formula	symmetry	functional	result
Y3Rh2Ge2	Pbcm, orthorhombic	r2SCAN	field gradient Vzz (Rh) 14.2 ×10²¹ V/m²; field gradient's asymmetry (Rh) 0.31
InSiSe3	P-31m	r2SCAN+rVV10	field gradient Vzz (Se) 18.1 ×10²¹ V/m²; field gradient's asymmetry (Se) 0.07
Hf3ZnGa3	C2/m, monoclinic	r2SCAN	field gradient Vzz (Zn) 3.03 ×10²¹ V/m²; field gradient's asymmetry (Zn) 0.48; quadrupole coupling size (Zn) 8.95 MHz; highest NQR line (Zn) 2.58 MHz
RbUTaS6	P312, trigonal	r2SCAN+rVV10	field gradient Vzz (Rb) -2.80 ×10²¹ V/m²; field gradient's asymmetry (Rb) 0.00; quadrupole coupling size (Rb) 9.03 MHz; highest NQR line (Rb) 4.51 MHz; field gradient Vzz (U) -4.38 ×10²¹ V/m²; field gradient's asymmetry (U) 0.00
La3Ag4Ga2	C2/m, monoclinic	r2SCAN	field gradient Vzz (Ga) 7.47 ×10²¹ V/m²; field gradient's asymmetry (Ga) 0.01; quadrupole coupling size (Ga) 30.9 MHz; highest NQR line (Ga) 15.5 MHz
Na6SnO5	I4mm, tetragonal	r2SCAN	field gradient Vzz (Sn) 4.64 ×10²¹ V/m²; field gradient's asymmetry (Sn) 0.00
MgNb3Ru4	I4/mmm	r2SCAN	field gradient Vzz (Mg) 0.01 ×10²¹ V/m²; field gradient Vzz (Ru) 0.63 ×10²¹ V/m²; field gradient's asymmetry (Ru) 0.42; quadrupole coupling size (Ru) 6.97 MHz; highest NQR line (Ru) 2.02 MHz
Ac2CuRuO6	I4/m, tetragonal	r2SCAN+U	field gradient Vzz (Ru) 9.03 ×10²¹ V/m²; field gradient's asymmetry (Ru) 0.00; quadrupole coupling size (Ru) 100 MHz; highest NQR line (Ru) 30.1 MHz
Ti2TaSi2	P4/mbm, tetragonal	r2SCAN	field gradient Vzz (Ti) -1.81 ×10²¹ V/m²; field gradient's asymmetry (Ti) 0.14; quadrupole coupling size (Ti) 10.8 MHz; highest NQR line (Ti) 2.31 MHz; field gradient Vzz (Ta) -0.27 ×10²¹ V/m²; field gradient's asymmetry (Ta) 0.00
CrZr2S4	C2/m, monoclinic	r2SCAN	field gradient Vzz (Cr) -1.02 ×10²¹ V/m²; field gradient's asymmetry (Cr) 0.76; quadrupole coupling size (Cr) 3.69 MHz; highest NQR line (Cr) 2.01 MHz; field gradient Vzz (Zr) -3.25 ×10²¹ V/m²; field gradient's asymmetry (Zr) 0.13
K2CeI4Cl2	C2/m, monoclinic	r2SCAN+rVV10	field gradient Vzz (K) -1.15 ×10²¹ V/m²; field gradient's asymmetry (K) 0.02; quadrupole coupling size (K) 1.68 MHz; highest NQR line (K) 0.840 MHz; field gradient Vzz (Ce) -11.4 ×10²¹ V/m²; field gradient's asymmetry (Ce) 0.09
D019 WIr3	P63/mmc, hexagonal	r2SCAN	field gradient Vzz (W) -6.12 ×10²¹ V/m²; field gradient's asymmetry (W) 0.00